DFT results

r2SCAN gives Mg2ZrO4 [Pbam] a magnetic moment of 0.00 μB per atom. HSE06 gives CaLa8Sc7O24 [P-1] (remark: the magnetic order is undecided) a magnetic moment of 0.03 μB per atom. HSE06 gives Hg2Ge2AsP3 [C2] a magnetic moment of 0.00 μB per atom. r2SCAN predicts that Co6Al19 [C2/m] has a magnetic moment of 0.00 μB per atom.